Task: estimate the HSE06+D3 result for AsSeBr (P21/m).
Answer: V/N 27.1 Å^3/atom

Task: estimate the WC result for Y3ScO (Pm-3m).
Answer: V/N 22.3 Å^3/atom